Simulation summary

formula & symmetry & case & method & calculated band gap [eV] & measured \\
\hline
B1 Se1 & P$\bar{3}$m1, no. 164 & - & HSE06+D3(BJ) & 2.67 & - \\
Si1 Te1 & Cmc2$_1$, no. 36 & - & HSE06+D3(BJ) & 1.14 & Si1 Te1 (amorphous): optical gap 1.24 eV (mobility edge to mobility edge transition, pump-probe reflectivity) \\
Al2 Ba1 Ga2 O8 Sr1 & P$\bar{3}$, no. 147 & - & TASK & 5.92 & - \\
Ag4 Ba1 Ge2 Si2 Sr1 & Amm2, no. 38 & +1.5% isotropic strain within the (001) plane & hybrid DFT (HSE06) & 0.00 & - \\
ZrWMo2Si8 & P4/mmm & - & MS0 & 0.00 & - \\
Cl2 H1 K1 & R$\bar{3}$m, no. 166 & - & DFT (r2SCAN) & 6.11 & - \\
Mg1 Pt2 Sr1 Zn1 & I$\bar{4}$m2, no. 119 & - & PBEsol+SOC & 0.00 & - \\
BaCu2Ni & R3m & on the lattice of BaIr2Ni & HSEsol & 0.00 & - \\
TiRu2CN2 & P-3m1 & - & HSEsol & 0.00 & - \\
Nb3Mo3N4 & P4mm & - & DFT (r2SCAN) & 0.00 & - \\
B2 Ca1 S4 & Cccm, no. 66 & - & hybrid DFT (HSE06) & 3.28 & - \\
Ga3 N8 Sc5 & P4mm, no. 99 & using the Sc$_5$Al$_3$N$_8$ cell parameters & DFT (LDA) & 0.21 & - \\